First-principles data

| Formula | Symmetry | System | Method | Result |
|---|---|---|---|---|
| Ta2Co3Ru | P63/mmc | 99Ru Mössbauer spectrum | r²SCAN | δ(Ru) relative to metallic Ru 0.24 mm/s; quadrupole coupling eQV_zz at the Ru site -0.07 mm/s; EFG tensor eigenvalue V_zz for Ru -0.89 ×10²¹ V/m²; asymmetry parameter of the electric field gradient at Ru 0.75 |
| RbCeRuH6 | F-43m | 99Ru Mössbauer effect | r²SCAN | δ(Ru) relative to metallic Ru -0.15 mm/s; quadrupole coupling eQV_zz at the Ru site 0.00 mm/s |
| SrMg2RuGa | P4/mmm | 99Ru Mössbauer effect | r²SCAN | δ(Ru) relative to metallic Ru -0.27 mm/s; quadrupole coupling eQV_zz at the Ru site -0.45 mm/s; EFG tensor eigenvalue V_zz for Ru -5.83 ×10²¹ V/m²; asymmetry parameter of the electric field gradient at Ru 0.00 |
| RbNaRuO4 | P21/m | 99Ru Mössbauer effect | r²SCAN | δ(Ru) relative to metallic Ru 0.47 mm/s; quadrupole coupling eQV_zz at the Ru site -0.19 mm/s; EFG tensor eigenvalue V_zz for Ru -2.44 ×10²¹ V/m²; asymmetry parameter of the electric field gradient at Ru 0.79 |
| LaRu2Zn2C | P4/mmm | 99Ru Mössbauer effect | r²SCAN | δ(Ru) relative to metallic Ru -0.32 mm/s; quadrupole coupling eQV_zz at the Ru site 0.68 mm/s; EFG tensor eigenvalue V_zz for Ru 8.80 ×10²¹ V/m²; asymmetry parameter of the electric field gradient at Ru 0.43 |
| NbVRu | P4/nmm | 99Ru Mössbauer spectrum | r²SCAN | δ(Ru) relative to metallic Ru 0.13 mm/s; quadrupole coupling eQV_zz at the Ru site 0.01 mm/s; EFG tensor eigenvalue V_zz for Ru 0.101 ×10²¹ V/m²; asymmetry parameter of the electric field gradient at Ru 0.00 |
| CeRu2Si2 | I4/mmm | 99Ru Mössbauer effect | r²SCAN | δ(Ru) relative to metallic Ru -0.27 mm/s; quadrupole coupling eQV_zz at the Ru site 0.36 mm/s; EFG tensor eigenvalue V_zz for Ru 4.71 ×10²¹ V/m²; asymmetry parameter of the electric field gradient at Ru 0.00 |
| Rb3RuH7 | Fmm2 | 99Ru Mössbauer effect | r²SCAN | δ(Ru) relative to metallic Ru -0.12 mm/s; quadrupole coupling eQV_zz at the Ru site -0.75 mm/s; EFG tensor eigenvalue V_zz for Ru -9.63 ×10²¹ V/m²; asymmetry parameter of the electric field gradient at Ru 0.06 |
| CaRuGe | P4/nmm | 99Ru Mössbauer effect | r²SCAN | δ(Ru) relative to metallic Ru -0.46 mm/s; quadrupole coupling eQV_zz at the Ru site 0.62 mm/s; EFG tensor eigenvalue V_zz for Ru 8.05 ×10²¹ V/m²; asymmetry parameter of the electric field gradient at Ru 0.00 |
| Sc3RuGa3Ge2 | P-62m | 99Ru Mössbauer effect | r²SCAN | δ(Ru) relative to metallic Ru -0.31 mm/s; quadrupole coupling eQV_zz at the Ru site 0.22 mm/s; EFG tensor eigenvalue V_zz for Ru 2.79 ×10²¹ V/m²; asymmetry parameter of the electric field gradient at Ru 0.00 |
| RuNb4S8 | P63/mmc | 99Ru Mössbauer effect | r²SCAN | δ(Ru) relative to metallic Ru -0.63 mm/s; quadrupole coupling eQV_zz at the Ru site 0.56 mm/s; EFG tensor eigenvalue V_zz for Ru 7.29 ×10²¹ V/m²; asymmetry parameter of the electric field gradient at Ru 0.00 |
| Y2RuSnC | P4/mmm | 99Ru Mössbauer effect | r²SCAN | δ(Ru) relative to metallic Ru -0.25 mm/s; quadrupole coupling eQV_zz at the Ru site -1.52 mm/s; EFG tensor eigenvalue V_zz for Ru -19.6 ×10²¹ V/m²; asymmetry parameter of the electric field gradient at Ru 0.00 |
| Nb7Ru | I4/mmm | 99Ru Mössbauer effect | r²SCAN | δ(Ru) relative to metallic Ru 0.05 mm/s; quadrupole coupling eQV_zz at the Ru site 0.14 mm/s; EFG tensor eigenvalue V_zz for Ru 1.87 ×10²¹ V/m²; asymmetry parameter of the electric field gradient at Ru 0.00 |
| TaFeRuIr | Pmmm | 99Ru Mössbauer effect | r²SCAN | δ(Ru) relative to metallic Ru -0.10 mm/s; quadrupole coupling eQV_zz at the Ru site 0.49 mm/s; EFG tensor eigenvalue V_zz for Ru 6.27 ×10²¹ V/m²; asymmetry parameter of the electric field gradient at Ru 0.95 |
| Ti6RuSi2 | P-62m | 99Ru Mössbauer spectrum | r²SCAN | δ(Ru) relative to metallic Ru 0.31 mm/s; quadrupole coupling eQV_zz at the Ru site 0.95 mm/s; EFG tensor eigenvalue V_zz for Ru 12.3 ×10²¹ V/m²; asymmetry parameter of the electric field gradient at Ru 0.04 |
| TiRu4Sn3 | I4/mmm | 99Ru Mössbauer effect | r²SCAN | δ(Ru) relative to metallic Ru -0.64 mm/s; quadrupole coupling eQV_zz at the Ru site 0.07 mm/s; EFG tensor eigenvalue V_zz for Ru 0.95 ×10²¹ V/m²; asymmetry parameter of the electric field gradient at Ru 0.23 |
| Sc2RuIrGa4 | Amm2 | 99Ru Mössbauer spectrum | r²SCAN | δ(Ru) relative to metallic Ru -0.25 mm/s; quadrupole coupling eQV_zz at the Ru site 0.20 mm/s; EFG tensor eigenvalue V_zz for Ru 2.64 ×10²¹ V/m²; asymmetry parameter of the electric field gradient at Ru 0.34 |
| Mg2NiRuGe2 | Ibam | 99Ru Mössbauer effect | r²SCAN | δ(Ru) relative to metallic Ru -0.39 mm/s; quadrupole coupling eQV_zz at the Ru site -0.53 mm/s; EFG tensor eigenvalue V_zz for Ru -6.80 ×10²¹ V/m²; asymmetry parameter of the electric field gradient at Ru 0.73 |
| RuSi | C2/m | 99Ru Mössbauer spectrum | r²SCAN | δ(Ru) relative to metallic Ru -0.37 mm/s; quadrupole coupling eQV_zz at the Ru site -0.67 mm/s; EFG tensor eigenvalue V_zz for Ru -8.61 ×10²¹ V/m²; asymmetry parameter of the electric field gradient at Ru 0.16 |
| DyRu2Si2 | I4/mmm | 99Ru Mössbauer spectrum | r²SCAN | δ(Ru) relative to metallic Ru -0.28 mm/s; quadrupole coupling eQV_zz at the Ru site 0.48 mm/s; EFG tensor eigenvalue V_zz for Ru 6.14 ×10²¹ V/m²; asymmetry parameter of the electric field gradient at Ru 0.00 |
| Sc3Ru2Ga | P4/mmm | 99Ru Mössbauer effect | r²SCAN | δ(Ru) relative to metallic Ru -0.10 mm/s; quadrupole coupling eQV_zz at the Ru site 0.15 mm/s; EFG tensor eigenvalue V_zz for Ru 1.89 ×10²¹ V/m²; asymmetry parameter of the electric field gradient at Ru 0.00 |